Calculated properties

We ran r2SCAN+rVV10 on the band of the Hf-O stretch of O bonded to C and Hf (mixed with the O-C stretch of CH3 bonded to O; 2 modes per cell) at the reacting site before the step O-Hf(OMe)3* → O-HfH(OMe)2* + H2C=O (earlier: Hf(OMe)4 monomer binds at O-H and loses OMe as MeOH) on low-cristobalite SiO2(101) (single-silanol coverage: 4.9 nm⁻²) (1.6 nm² cell) (remark: not checked against measurements; less sure, as it couples to atoms that were held) and found that its absolute IR intensity A per cell (E-field perpendicular to the surface) is 32 km/mol.